Simulation summary

crystal; space group; method; bulk elastic modulus [GPa]
AsSeCl; P63mc; PET-MAD-S 1.6+D3(BJ) (machine-learned potential); 29
Sn3TeSe8; R-3m, No. 166; rVV10; 30
Zr2AgAl; Pmmm, No. 47; GGA-PBEsol; 114
InGaSe2; R3m; r²SCAN; 29
MgNbI4; R-3m, No. 166; rVV10; 24
Sc2Mn2Ni3Ru; Fmmm, No. 69; GGA-PBEsol; 149
Rb2NaLuF6; I4/m, No. 87; GGA-PBEsol; 38
ZrWSn2S8; C2/m, No. 12; PET-MAD-S 1.6 (machine-learned potential); 38
ordered CuGa0.5Al0.5TeSe; C2, No. 5; GGA-PBEsol; 63
lithium scandate; I-42d, No. 122; GGA-PBEsol; 74
PdPtSi2; Pmc21, No. 26; GGA-PBEsol; 183
SrLiSi; P63/mmc; PET-OMat-S (machine-learned potential); 30
HfTi2Ag2NiAl3; Amm2, No. 38; GGA-PBEsol; 131
chalcopyrite magnesium silicon phosphide; -; r²SCAN; 80
Hf5Zn; P-62m, No. 189; PET-OMAD-S (machine-learned potential); 98
SrAuSi; P63/mmc, No. 194; MACE-MPA-0 (machine-learned potential); 54
MgAgTe2; Amm2; GGA-PBEsol; 35
CsPOBrCl3; P1, No. 1; PET-OMAD-S (machine-learned potential); 7
Ba3HfSn2O9; P-3m1, No. 164; SevenNet-l3i5 (machine-learned potential); 147
La2W4Pb3SiC2; I4mm, No. 107; MACE-MPA-0 (machine-learned potential); 118
NaCu2PSeS3; Cm, No. 8; GGA-PBEsol; 62
Ag5Cu3; P4/mmm, No. 123; EAM (force field); 116
B3N2P; Imm2; BLYP; 235
Y5Co4Cu; P4/mmm; PET-OMat-S (machine-learned potential); 82